Within CCSD(T)//ωB97X-D3(BJ), the gas-phase dissociative electron attachment e⁻ + Si(OH)3(OMe) → Si(OH)3 + OCH3⁻ (remark: not checked against measurements) is found to have a 0 K thermochemical limit for the reaction of 3.86 eV.

Within ωB97M-V//ωB97X-D3(BJ), the electron-induced cleavage of a free BH3(NH3) molecule into neutral BH3, the NH3⁺ fragment ion and 2 outgoing electrons (remark: not checked against measurements) is found to have a 0 K thermochemical limit for the reaction of 11.26 eV.

Within ωB97M-V//ωB97X-D3(BJ), the gas-phase reaction e + CuH → H⁺ + Cu + 2e (remark: not checked against measurements) is found to have a 0 K thermochemical limit for the reaction of 16.22 eV.

Within r²SCAN-D4//ωB97X-D3(BJ), the gas-phase dissociative ionization e⁻ + SiH2(OMe)2 → SiH(OMe)2⁺ + H + 2 e⁻ (remark: not checked against measurements) is found to have a 0 K thermochemical limit for the reaction of 10.31 eV.